Simulation summary

Task: estimate the BEEF-vdW result for La2NiGa6 [Fm-3m] (remark: doubtful: it includes the strain energy of another functional's geometry).
Answer: E_f -0.57 eV/atom

Task: estimate the PBEsol result for In₂ZnSe₂S₂ [Cmm2].
Answer: E_f -0.60 eV/atom

Task: estimate the PET-OMAD-S (machine-learned potential) result for intermetallic Sr₂PtSn₆ [P3̄m1].
Answer: E_f -0.54 eV/atom

Task: estimate the optB88-vdW result for intermetallic Zr₆MnSnPb [P6̄] (remark: doubtful: it includes the strain energy of another functional's geometry).
Answer: E_f -0.29 eV/atom